Within DFT (PBEsol), Ga₂SiTe (I-42d, No. 122) (uniaxial [001] strain of +2%, laterally clamped) is found to have a lowest q = 0 optical phonon frequency ν_opt (minus sign if imaginary) of 59.50 1/cm. Within r2SCAN+D3(BJ), Hf2SnSe4Te2 (P3m1) (on the lattice of Hf2TiSe4Te2) is found to have a lowest q = 0 optical phonon frequency ν_opt (minus sign if imaginary) of 17.98 1/cm. Within DFT (PBEsol), SrSbBiO₆ (P312, No. 149) (under uniaxial strain of -3% in the [11-20] direction) is found to have a lowest q = 0 optical phonon frequency ν_opt (minus sign if imaginary) of 104.0 1/cm, a mean clamped-ion dielectric constant of 3.990 and a long-wavelength refractive index n_∞ averaged over polarisation directions of 1.998. Within DFT (r2SCAN), NbCoPb (F-43m) is found to have a lowest q = 0 optical phonon frequency ν_opt (minus sign if imaginary) of 180.1 1/cm. Within hybrid DFT (HSE06), Cd₂HfO₄ (C2/m, No. 12) is found to have a lowest q = 0 optical phonon frequency ν_opt (minus sign if imaginary) of 66.08 1/cm. ZrIrGa₅ (P4/mmm, No. 123) was studied in PET-OMat-S (machine-learned potential), where its lowest q = 0 optical phonon frequency ν_opt (minus sign if imaginary) equals 88.15 1/cm. orthorhombic LaInO3 (Pnma) (-1.5% uniaxial strain along [100]) was studied in DFT (PBEsol), where its lowest q = 0 optical phonon frequency ν_opt (minus sign if imaginary) equals 66.32 1/cm, its mean clamped-ion dielectric constant equals 4.939 and its long-wavelength refractive index n_∞ averaged over polarisation directions equals 2.222. Within hybrid DFT (HSE06), VPdS₂ (P-6m2, No. 187) is found to have a lowest q = 0 optical phonon frequency ν_opt (minus sign if imaginary) of 112.3 1/cm. Sc4Pd3PtBi4 (P-43m) was studied in hybrid DFT (HSE06), where its lowest q = 0 optical phonon frequency ν_opt (minus sign if imaginary) equals 72.59 1/cm. Within HSE06+D3(BJ), tetradymite-type Bi₂Se₂Te (+3.6% [1-100]/[11-20] shear strain) is found to have a lowest q = 0 optical phonon frequency ν_opt (minus sign if imaginary) of 44.56 1/cm. Within hybrid DFT (HSE06), GeSn₄C (Cm, No. 8) (at 4.5 gigapascals) is found to have a lowest q = 0 optical phonon frequency ν_opt (minus sign if imaginary) of 23.63 1/cm. Mo₂Sn₃Pb (Fmm2, No. 42) was studied in DFT (r2SCAN), where its lowest q = 0 optical phonon frequency ν_opt (minus sign if imaginary) equals 83.34 1/cm. HfZr₂Ru₃ (P4/mmm, No. 123) (under uniaxial strain of -3% in the [001] direction) was studied in hybrid DFT (HSE06), where its lowest q = 0 optical phonon frequency ν_opt (minus sign if imaginary) equals 85.97 1/cm. Within DFT (PBEsol), TiAl3-type VPd₃ (+2% (001) biaxial strain, out-of-plane dimension fixed) is found to have a lowest q = 0 optical phonon frequency ν_opt (minus sign if imaginary) of 127.7 1/cm. Na₂MgZnSTe₂ (Cm, No. 8) was studied in PET-OMAD-S (machine-learned potential), where its lowest q = 0 optical phonon frequency ν_opt (minus sign if imaginary) equals 46.54 1/cm. Sc₆YInO₁₂ (R-3, No. 148) was studied in hybrid DFT (HSE06), where its lowest q = 0 optical phonon frequency ν_opt (minus sign if imaginary) equals 116.6 1/cm. Within DFT (PBEsol), Ga (Cmcm) is found to have a lowest q = 0 optical phonon frequency ν_opt (minus sign if imaginary) of 50.27 1/cm. Pb4Cd2Se5Te (P-3m1) (-0.75% biaxial strain in the (0001) plane) was studied in DFT (r2SCAN), where its lowest q = 0 optical phonon frequency ν_opt (minus sign if imaginary) equals 27.23 1/cm. Mg2Sc3AlO8 (R-3m) was studied in DFT (r2SCAN), where its lowest q = 0 optical phonon frequency ν_opt (minus sign if imaginary) equals 138.6 1/cm, its mean clamped-ion dielectric constant equals 3.549, its long-wavelength refractive index n_∞ averaged over polarisation directions equals 1.884 and its birefringence n_∥ − n_⊥ relative to the optic axis equals -0.054. Within HSE12s, Cr₃N (P6₃22, No. 182) ((0001) plane strained biaxially by -3%) is found to have a lowest q = 0 optical phonon frequency ν_opt (minus sign if imaginary) of -115.3 1/cm. MoPt₂ (Immm, No. 71) ((100) plane strained biaxially by -1.6%) was studied in hybrid DFT (HSE06), where its lowest q = 0 optical phonon frequency ν_opt (minus sign if imaginary) equals 118.6 1/cm. HfTiHg (P4/nmm, No. 129) (at the lattice parameters of HfTiAg) was studied in hybrid DFT (HSE06), where its lowest q = 0 optical phonon frequency ν_opt (minus sign if imaginary) equals 73.40 1/cm. Within DFT (r2SCAN), PdAu₂Zn₂ (R-3m, No. 166) (at 1.5 gigapascals) is found to have a lowest q = 0 optical phonon frequency ν_opt (minus sign if imaginary) of 94.95 1/cm. CaHg2ZnS4 (P3m1) was studied in DFT (r2SCAN), where its lowest q = 0 optical phonon frequency ν_opt (minus sign if imaginary) equals 17.90 1/cm, its average lattice thermal conductivity at 300 K equals 0.972 W m-1 K-1, its κ_ph(300 K) perpendicular to the c axis equals 1.228 W m-1 K-1 and its direction-averaged lattice contribution to the thermal conductivity at 300 K with every element isotopically pure equals 0.977 W m-1 K-1.